## orthorhombic SrCaCdBi2 in #36
r²SCAN+rVV10 results
quadrupole coupling size (Ca): 0.805 MHz
highest NQR line (Ca): 0.171 MHz
field gradient Vzz (Cd): -3.23 ×10²¹ V/m²
field gradient's asymmetry (Cd): 0.96